Calculated properties

When InAl3N2As2 [P3m1] (fixed GaAl3N2As2 cell) is calculated with HSE06, the lowest optical phonon frequency at Γ (imaginary shown as negative) is 44.37 cm-1.
When Ti2SiC [P4/mmm] is calculated with MS1, the V/N is 13.4 Å³ per atom.
When TaW2Nb [Immm] is calculated with PBEsol+DMFT, the calculated band-gap energy is 0.00 eV.
We ran PBEsol on Al2TaC3 [P-3m1] (-1% biaxial strain parallel to (10-10)) (remark: without LO-TO splitting) and found that its top zone-centre optical mode is 679 cm-1.
When InSnCu4 [F-43m] (on the lattice of InNbCu4) is calculated with r2SCAN, the lowest optical phonon frequency at Γ (imaginary shown as negative) is 65.45 cm-1.
We ran r²SCAN+rVV10 on Y2NiZnSi2 [Pmm2] and found that its V/N is 18.8 Å³ per atom.
We ran HISS+SOC on LaTi2Ni [P4/mmm] (fixed LaSc2Ni cell) and found that its calculated band-gap energy is 0.00 eV.
We ran HSE06 on Al2PSb [R3m] (at 4 GPa) and found that its calculated direct gap Eg,dir is 1.220 eV.
When ZnY2ScN [P4/mmm] is calculated with vdW-DF2, the V/N is 21.2 Å³ per atom.
When TiTaZnC [R3m] is calculated with TM, the formation energy is -0.51 eV/atom.
When Pd2In2Sn [P-3m1] is calculated with rSCAN, the electronic density of states near the Fermi level (within about 0.2 eV) is 0.243 states/eV per atom.
When K2InCl5 [C2] is calculated with PET-MAD-S 1.6 (machine-learned potential), the bulk elastic modulus is 10 GPa.
We ran r2SCAN on CaSr3Zn2 [P4mm] (on the lattice of BaSr3Zn2) and found that its electronic density of states near the Fermi level (within about 0.2 eV) is 0.874 states/eV per atom, its ħω_p (directional average) is 3.579 eV, its unscreened plasma energy in the basal plane is 3.669 eV, its ħω_p,c is 3.391 eV, its (ρλ)_avg over directions is 20.67 10⁻¹⁶ Ω m² and its in-plane ρλ product is 19.64 10⁻¹⁶ Ω m².
When Rb3NbO4 [Imm2] is calculated with r2SCAN, the electron effective mass is 0.59 m₀.
We ran r2SCAN on Cu3AgIn [Cm] and found that its mean Ag–neighbor distance (12 nearest neighbors) is 2.764 Å and its mean Cu–neighbor distance (12 nearest neighbors) is 2.748 Å.
We ran HSE06 on TiTaNi2Al4 [Pmm2] (-1% uniaxial strain along [001]) and found that its V/N is 14.2 Å³ per atom.
When PdFeOTe [P4/nmm] (under uniaxial strain of -1% in the [110] direction) is calculated with r2SCAN (remark: doubtful: it relaxed to a cell whose proportions differ from the given one's by over 8%), the electronic density of states near the Fermi level (within about 0.2 eV) is 0.434 states/eV per atom, the spin polarization around the Fermi energy is -30.49 %, the maximum site-projected spin moment is 3.720 μB, the total energy per atom referenced to zero strain is 1.232 meV atom⁻¹ and the σ_uniaxial (tensile > 0) is -2.262 GPa.
When AsCl2Br [P1] is calculated with RPA@r²SCAN (remark: doubtful: it includes the strain energy of another functional's geometry), the formation energy is -0.70 eV/atom.
We ran r²SCAN+D3(BJ) on CdZnSSe [Pm] and found that its formation energy is -0.83 eV/atom.
When NiP [Cmcm] is calculated with PBEsol, the electronic density of states near the Fermi level (within about 0.2 eV) is 0.408 states/eV per atom and the average vF is 6.365 10⁵ m/s.
When KLiSe [P4/nmm] is calculated with HSE06, the calculated band-gap energy is 3.68 eV.
We ran r²SCAN+SOC on LiScAlBiO6 [R3] and found that its V/N is 11.0 Å³ per atom.
When C2HgN2Te2 [P21/c] is calculated with evGW@r²SCAN, the calculated direct gap Eg,dir is 3.987 eV.
We ran HISS on CrTiTaC3 [Imm2] and found that its magnetization M is 0.46 μ_B/atom.
We ran PBEsol on Ti3Si5C8 [P3m1] and found that its V/N is 11.3 Å³ per atom.
We ran r2SCAN on Ag2PbSiTe4 [I-42m] (on the lattice of Ag2CdSiTe4) (remark: without LO-TO splitting) and found that its top zone-centre optical mode is 368 cm-1.
We ran PBEsol on ScZrAl4 [F-43m] and found that its electron-phonon resistivity at 300 K is 18.4 μΩ cm.
We ran r2SCAN on MgSc3Pd2 [P4/mmm] and found that its lowest optical phonon frequency at Γ (imaginary shown as negative) is 79.74 cm-1.
When BaIn2AgZn [I4mm] is calculated with LDA, the V/N is 24.3 Å³ per atom.
When ZrGa2-type TiAl2 (-2% biaxial strain parallel to (100)) is calculated with r2SCAN, the lowest optical phonon frequency at Γ (imaginary shown as negative) is 223.9 cm-1.
We ran PET-OMat-S (machine-learned potential) on HfRhAu2 [P4/mmm] and found that its formation energy is -0.50 eV/atom.
We ran vdW-DF3-opt2 on IrSnSe4 [C2/m] (remark: doubtful: it includes the strain energy of another functional's geometry) and found that its formation energy is -0.32 eV/atom.